Calculated properties

vdW-DF2 predicts that CaTaVO6 in Cm (remark: doubtful: the cell and its end members may not have kept one structure) has an energy of mixing from CaV2O6 and CaTa2O6 in the C2/m structure of 20.95 meV/atom.